{"formula": "h-BN", "case": "complex formed by oxygen substituting for nitrogen and oxygen substituting for nitrogen, charge state -1, total spin S = 1/2, near-C1 symmetry, experimental lattice constants", "xc": "r²SCAN on HSE06 geometries", "N↑ − N↓ summed over all B atoms [electrons]": 0.83, "N↑ − N↓ summed over all N atoms [electrons]": 0.08, "N↑ − N↓ summed over all O atoms [electrons]": 0.09}